[DFT (PBEsol)] chalcopyrite AgGaS2, -1.5% uniaxial strain parallel to [001]: calculated E_g (direct) = 0.949 eV [experiment: unstrained AgGaS2 (chalcopyrite, I-42d): band gap = 2.73 eV (300 K)]
[HSE06 hybrid DFT] monoclinic Cd3AsBr3 (space group Pm): calculated E_g (direct) = 1.624 eV
[revPBE0] WMoO6 (space group R3m): calculated E_g (direct) = 4.391 eV, isotropic shear modulus μ (Hill approximation) = 19.89 GPa, Hill-averaged Young's modulus = 56.56 GPa, elastic tensor component C11 = 188.7 GPa, elastic tensor component C12 = 100.4 GPa, elastic tensor component C13 = 79.29 GPa
[revM06] tetragonal MgHgS2 (space group P-4m2), -3% uniaxial strain parallel to [100]: calculated E_g (direct) = 3.514 eV, energy difference ΔE with respect to the unstrained lattice = 3.403 meV atom⁻¹, uniaxial stress (tension positive) = -1.450 GPa
[HSE06 hybrid DFT] rhombohedral Sc4In3N7 (space group R3m), -1.5% uniaxial strain parallel to [0001]: calculated E_g (direct) = 2.545 eV
[optB88-vdW] GaAlAs2 (space group I-42d), on the lattice of GaAlP2: calculated E_g (direct) = 1.524 eV
[DFT (PBEsol)] tetragonal YGe2TaO8 (space group I-4m2): calculated E_g (direct) = 3.743 eV
[DD-RSH-CAM] orthorhombic Ga2Al3P3As2 (space group Imm2): calculated E_g (direct) = 2.413 eV